Calculated properties

compound, system, method, remark, result
"indium gallium oxide (amorphous, 1 In per 2 Ga)", "O atom (bonded to 3 In and 1 Ga at 1.99 to 2.16 Å), defect-free, quenched sample 6", LAK on r2SCAN geometries, such values missed their lab check; a learned potential made the glass, ¹⁷O NMR quadrupolar coupling parameter C_Q 2.62 MHz
"gallium zinc oxide (amorphous, 5 Ga per 1 Zn)", "O atom (neighbours Ga at 1.89 Å (which has 5 O), Ga at 2.00 Å (5 O), Zn at 2.06 Å (5 O), Ga at 2.07 Å (5 O); 3.49 Å from the defect) at interstitial H (charge -1; as H on metal; nearest metals Ga at 1.6 Å, Ga at 2.7 Å, Ga at 3.2 Å, Ga at 3.2 Å and Zn at 3.4 Å)", HSE06 on r2SCAN geometries, such values missed their lab check; a learned potential made the glass; usually not the lowest form at this charge; includes a lasting rearrangement of the glass, ¹⁷O NMR quadrupolar coupling parameter C_Q 3.16 MHz; EFG tensor asymmetry 0.25
amorphous In-Zn oxide (In:Zn = 5:1), "O atom (bonded to 3 In and 1 Zn; to 5 In without the defect; 2.31 Å from the defect) at an O vacancy (charge +2; the missing O was bonded to 3 In and 1 Zn; nearest metals Zn at 1.3 Å, In at 2.3 Å, In at 2.4 Å, In at 2.9 Å and Zn at 3.2 Å)", HSE06 on r2SCAN geometries, such values missed their lab check; a learned potential made the glass; includes a lasting rearrangement of the glass, ¹⁷O NMR quadrupolar coupling parameter C_Q 3.78 MHz
amorphous 1:4:1 indium-gallium-zinc oxide, "O atom (bonded to 3 Ga; 3.68 Å from the defect) at interstitial H (charge +1; as a hydroxyl; nearest metals Zn at 2.4 Å, Ga at 2.6 Å, In at 2.7 Å, Ga at 2.9 Å and Ga at 3.3 Å)", HSE06 on r2SCAN geometries, such values missed their lab check; a learned potential made the glass, ¹⁷O NMR quadrupolar coupling parameter C_Q 6.01 MHz
"indium zinc oxide (amorphous, 1 In per 3 Zn)", "O atom (bonded to 1 In and 3 Zn; to 1 In and 2 Zn without the defect; 2.85 Å from the defect) at an O vacancy (charge +2; the missing O was bonded to 4 Zn; nearest metals Zn at 2.2 Å, Zn at 2.4 Å, Zn at 2.5 Å, Zn at 2.8 Å and Zn at 3.5 Å)", HSE06 on r2SCAN geometries, such values missed their lab check; a learned potential made the glass, ¹⁷O NMR quadrupolar coupling parameter C_Q 4.69 MHz
"gallium zinc oxide (amorphous, 2 Ga per 1 Zn)", "O atom (bonded to 2 Ga and 2 Zn at 1.89 to 2.25 Å), defect-free, quenched sample 6", r2SCAN with semicore states, such values missed their lab check; a learned potential made the glass, ¹⁷O NMR quadrupolar coupling parameter C_Q 2.76 MHz
amorphous InGaZnO4 (a-InGaZnO4), "O atom (bonded to 1 In, 1 Ga and 2 Zn; 2.74 Å from the defect) at interstitial H (charge -1; as H on metal; nearest metals Ga at 1.7 Å, Zn at 1.7 Å, Zn at 2.7 Å, Ga at 3.3 Å and Ga at 3.3 Å)", r²SCAN, such values missed their lab check; a learned potential made the glass; usually not the lowest form at this charge; includes a lasting rearrangement of the glass, ¹⁷O NMR quadrupolar coupling parameter C_Q 1.23 MHz; EFG tensor asymmetry 0.85
amorphous 2:3:1 indium-gallium-zinc oxide, "O atom (bonded to 1 In, 1 Ga and 1 Zn; 3.51 Å from the defect) at interstitial H (charge +1; as a hydroxyl; nearest metals Ga at 2.4 Å, Ga at 2.6 Å, In at 2.7 Å, Ga at 2.8 Å and Ga at 3.0 Å)", HSE06 on r2SCAN geometries, such values missed their lab check; a learned potential made the glass, ¹⁷O NMR quadrupolar coupling parameter C_Q 5.70 MHz
amorphous Ga2O3 (a-Ga2O3), "O atom (bonded to 3 Ga at 1.87 to 2.02 Å), defect-free, quenched sample 5", r2SCAN with semicore states, "such values missed their lab check; a learned potential made the glass; the sign means little, as η is near 1", ¹⁷O NMR quadrupolar coupling parameter C_Q -3.04 MHz
amorphous In2O3 (a-In2O3), "O atom (bonded to 4 In; 3.66 Å from the defect) at interstitial H (charge -1; as a hydroxyl; nearest metals In at 2.3 Å, In at 2.7 Å, In at 2.7 Å, In at 2.8 Å and In at 3.1 Å)", HSE06 on r2SCAN geometries, "such values missed their lab check; a learned potential made the glass; it may ionize in a larger cell; metals trap two of the electrons, and in HSE06 such forms are almost never as stable as charge +1; includes a lasting rearrangement of the glass", ¹⁷O NMR quadrupolar coupling parameter C_Q -3.20 MHz
amorphous In-Ga-Zn oxide (In:Ga:Zn = 2:1:1), "O atom (bonded to 2 In and 1 Zn; 2.79 Å from the defect) at an O vacancy holding one H (charge -1; as H on metal; the missing O was bonded to 1 In, 1 Ga and 1 Zn; nearest metals Ga at 1.5 Å, In at 1.9 Å, Zn at 2.4 Å, Ga at 3.4 Å and Ga at 3.6 Å)", LAK on r2SCAN geometries, "such values missed their lab check; a learned potential made the glass; it may ionize in a larger cell; metals trap two of the electrons, and in HSE06 such forms are almost never as stable as charge +1", ¹⁷O NMR quadrupolar coupling parameter C_Q -3.65 MHz
amorphous In-Ga-Zn oxide (In:Ga:Zn = 3:1:1), "O atom (bonded to 1 In, 1 Ga and 2 Zn at 1.90 to 2.20 Å), defect-free, quenched sample 5", LAK on r2SCAN geometries, such values missed their lab check; a learned potential made the glass, ¹⁷O NMR quadrupolar coupling parameter C_Q -1.45 MHz
"gallium zinc oxide (amorphous, 1 Ga per 5 Zn)", "O atom (bonded to 1 Ga and 2 Zn; 3.15 Å from the defect) at an O vacancy holding one H (charge +1; as H on metal; the missing O was bonded to 4 Zn; nearest metals Zn at 1.6 Å, Zn at 2.0 Å, Zn at 2.1 Å, Zn at 2.9 Å and Zn at 3.5 Å)", HSE06 on r2SCAN geometries, such values missed their lab check; a learned potential made the glass, ¹⁷O NMR quadrupolar coupling parameter C_Q 5.31 MHz
amorphous 2:1:3 indium-gallium-zinc oxide, "O atom (bonded to 1 In and 3 Zn; 3.02 Å from the defect) at interstitial H (charge -1; as a hydroxyl; nearest metals Zn at 2.2 Å, In at 2.4 Å, In at 2.6 Å, Zn at 2.7 Å and Zn at 2.8 Å)", LAK on r2SCAN geometries, "such values missed their lab check; a learned potential made the glass; it may ionize in a larger cell; metals trap two of the electrons, and in HSE06 such forms are almost never as stable as charge +1", ¹⁷O NMR quadrupolar coupling parameter C_Q 1.49 MHz
amorphous Ga-Zn oxide (Ga:Zn = 1:1), "O atom (bonded to 2 Ga and 1 Zn; 3.15 Å from the defect) at interstitial H (charge -1; as a hydroxyl; nearest metals Ga at 2.5 Å, Zn at 2.6 Å, Zn at 2.8 Å, Zn at 2.8 Å and Ga at 3.1 Å)", LAK on r2SCAN geometries, such values missed their lab check; a learned potential made the glass; metals trap two of the electrons; includes a lasting rearrangement of the glass, ¹⁷O NMR quadrupolar coupling parameter C_Q 5.36 MHz
amorphous 4:1:1 indium-gallium-zinc oxide, "O atom (bonded to 3 In and 1 Zn; 3.29 Å from the defect) at an O vacancy holding one H (charge +1; as H on metal; the missing O was bonded to 3 In; nearest metals In at 2.1 Å, In at 2.2 Å, In at 2.2 Å, In at 3.0 Å and In at 3.5 Å)", LAK on r2SCAN geometries, such values missed their lab check; a learned potential made the glass, ¹⁷O NMR quadrupolar coupling parameter C_Q -2.78 MHz
amorphous 3:2:1 indium-gallium-zinc oxide, "O atom (bonded to 1 In, 2 Ga and 1 Zn; 2.84 Å from the defect) at an O vacancy holding two H (charge 0; as two H on metals; the missing O was bonded to 1 In and 2 Ga; nearest metals Ga at 2.1 Å, In at 2.1 Å, Ga at 2.4 Å, Ga at 3.2 Å and In at 3.7 Å)", HSE06 on r2SCAN geometries, such values missed their lab check; a learned potential made the glass, ¹⁷O NMR quadrupolar coupling parameter C_Q 2.37 MHz
"indium zinc oxide (amorphous, 2 In per 1 Zn)", "O atom (bonded to 1 In and 3 Zn; 2.63 Å from the defect) at an O vacancy with one H 3.3 Å away (charge -1; as H on metal; the missing O was bonded to 3 In and 1 Zn; the metals nearest to the vacant site are In at 1.8 Å, In at 1.9 Å, In at 2.0 Å, In at 3.4 Å and In at 3.5 Å)", r²SCAN, "such values missed their lab check; a learned potential made the glass; metals trap two of the electrons, and in HSE06 such forms are almost never as stable as charge +1", ¹⁷O NMR quadrupolar coupling parameter C_Q 1.70 MHz; EFG tensor asymmetry 0.89
"indium gallium oxide (amorphous, 2 In per 1 Ga)", "O atom (bonded to 2 In and 1 Ga at 1.83 to 2.33 Å), defect-free, quenched sample 7", LAK on r2SCAN geometries, such values missed their lab check; a learned potential made the glass, ¹⁷O NMR quadrupolar coupling parameter C_Q -3.00 MHz
"indium zinc oxide (amorphous, 1 In per 1 Zn)", "O atom (bonded to 2 In and 2 Zn at 1.90 to 2.19 Å), defect-free, quenched sample 5", r2SCAN with semicore states, such values missed their lab check; a learned potential made the glass, ¹⁷O NMR quadrupolar coupling parameter C_Q 1.72 MHz
"indium gallium oxide (amorphous, 3 In per 1 Ga)", "O atom (bonded to 3 In and 1 Ga at 1.91 to 2.25 Å), defect-free, quenched sample 8", LAK on r2SCAN geometries, such values missed their lab check; a learned potential made the glass, ¹⁷O NMR quadrupolar coupling parameter C_Q -2.34 MHz
"indium gallium oxide (amorphous, 1 In per 5 Ga)", "O atom (bonded to 1 In and 2 Ga; 3.34 Å from the defect) at an O vacancy (charge +2; the missing O was bonded to 3 Ga; nearest metals Ga at 1.9 Å, Ga at 2.2 Å, Ga at 2.8 Å, Ga at 3.0 Å and Ga at 3.3 Å)", r²SCAN, "such values missed their lab check; a learned potential made the glass; includes a lasting rearrangement of the glass; the sign means little, as η is near 1", ¹⁷O NMR quadrupolar coupling parameter C_Q -3.86 MHz; EFG tensor asymmetry 0.96
amorphous 1:2:1 indium-gallium-zinc oxide, "O atom (bonded to 2 Ga and 1 Zn; 2.81 Å from the defect) at interstitial H (charge -1; as H on metal; nearest metals Zn at 1.6 Å, Ga at 1.9 Å, Ga at 3.0 Å, Ga at 3.1 Å and Ga at 3.2 Å)", HSE06 on r2SCAN geometries, such values missed their lab check; a learned potential made the glass; usually not the lowest form at this charge, ¹⁷O NMR quadrupolar coupling parameter C_Q 5.28 MHz
amorphous 2:1:2 indium-gallium-zinc oxide, "O atom (bonded to 2 In and 2 Ga; 3.70 Å from the defect) at an O vacancy holding one H (charge +1; as H on metal; the missing O was bonded to 2 In and 1 Ga; nearest metals In at 2.0 Å, Ga at 2.0 Å, In at 2.1 Å, Ga at 3.2 Å and Zn at 3.6 Å)", r²SCAN, such values missed their lab check; a learned potential made the glass; includes a lasting rearrangement of the glass, ¹⁷O NMR quadrupolar coupling parameter C_Q 3.79 MHz; EFG tensor asymmetry 0.27
"gallium zinc oxide (amorphous, 1 Ga per 2 Zn)", "O atom (bonded to 4 Zn; 3.87 Å from the defect) at an O vacancy (charge 0; the missing O was bonded to 1 Ga and 3 Zn; nearest metals Zn at 1.5 Å, Ga at 1.7 Å, Zn at 2.2 Å, Zn at 2.2 Å and Zn at 3.3 Å)", r²SCAN, such values missed their lab check; a learned potential made the glass, ¹⁷O NMR quadrupolar coupling parameter C_Q 3.67 MHz; EFG tensor asymmetry 0.57